First-principles data

According to HSE06 on r2SCAN geometries, a Zn atom (bonded to 4 O; 3.51 Å from the defect) at an O vacancy holding two H (charge 0; as two H on metals; the missing O was bonded to 2 Ga and 1 Zn; nearest metals Ga at 1.9 Å, Zn at 2.1 Å, Ga at 2.5 Å, Ga at 3.1 Å and Zn at 3.4 Å) in amorphous InGaZnO4 (remark: such values missed their lab check; a learned potential made the glass) has a ⁶⁷Zn NMR quadrupolar coupling parameter C_Q of -19.5 MHz. At the DD-PBE0 on HSE06 geometries level, a substitutional C impurity at the Si site in alpha-quartz silicon dioxide (space group P3221, no. 154) (q = +1, S = 1/2, approximately C1 symmetry) shows a N↑ − N↓ summed over all C atoms of 0.00 electrons, a N↑ − N↓ summed over all O atoms of 1.00 electrons and a N↑ − N↓ summed over all Si atoms of 0.00 electrons.